{"formula": "4H-SiC", "sg": "P63mc", "case": "Ti on Si's site next to interstitial C, 4H polytype, charge +1, spin 1/2, on the quasi-cubic site of Si, about Cs symmetry, nucleus: Si with 4 C at 1.78 to 1.86 Å, 2.79 Å from the atom with the most spin", "xc": "DFT-HSE06", "remark": "this charge is never the stable one; the isotropic part lacks core polarization", "isotropic ²⁹Si hyperfine coupling a [MHz]": -55.9, "axial ²⁹Si hyperfine coupling b (A∥ = a + 2b) [MHz]": -11.5}
{"formula": "diamond cubic Si", "case": "substitutional S dopant complexed with a substitutional Ga dopant (SSi–GaSi), charge 0, spin 1/2, about C3v symmetry, nucleus: Si with 3 Si at 2.35 Å and 1 S at 2.39 Å, with the most spin, mean of 3 alike", "xc": "DD-PBE0 on HSE06 geometries", "remark": "probably depends on the cell's size; the isotropic part lacks core polarization", "isotropic ²⁹Si hyperfine coupling a [MHz]": -27.2, "axial ²⁹Si hyperfine coupling b (A∥ = a + 2b) [MHz]": -10.6}